Calculated properties

| crystal | case | functional | remark | result |
|---|---|---|---|---|
| zinc substituting for hafnium near the interface of amorphous HfO$_{2}$ on amorphous InGaZn$_{4}$O$_{7}$ | 5.9 Å into the amorphous HfO2 from interface 1, at a site bonded to 6 O | HSE06 | one site in one model; a metastable level; this method missed its lab check | transition level above valence band of amorphous InGaZn4O7 (-1/-2) 1.34 eV; transition level below conduction band of amorphous InGaZn4O7 (-1/-2) 1.14 eV; transition level above valence band of amorphous HfO2 (-1/-2) 1.21 eV; transition level below conduction band of amorphous HfO2 (-1/-2) 4.34 eV |
| nitrogen substituting for oxygen near the interface of amorphous Al$_{2}$O$_{3}$ on amorphous InGaZn$_{4}$O$_{7}$ | 2.3 Å into the amorphous Al2O3 from interface 1, at a site bonded to 4 Al | TASK | one site in one model; a metastable level in HSE06; includes a wider rearrangement of the stack; not converged with the cell's size; its depth differs with its charge; the same calculation in HSE06 missed its lab check | transition level above valence band of amorphous InGaZn4O7 (+3/+2) 1.02 eV |